Simulation summary

According to r²SCAN ΔSCF on r²SCAN+rVV10 geometries, a surface Ga atom (bonded to 3 O, and to Mo of the adsorbate; level with the adsorbate-free surface's top heavy atom) beside intact adsorbed Mo(CO)6 on clean β-Ga2O3(010) surface (adsorption density 0.73 nm⁻²) (remark: its lab check passed, but had no case like this; the surface is metastable, as it has a lower form; its calibration, in a metal, may not carry over) has a Ga 2p3/2 core ionization energy (relative to the vacuum level of the surface with no adsorbate, calibrated using one experimental peak) of 1123.89 eV.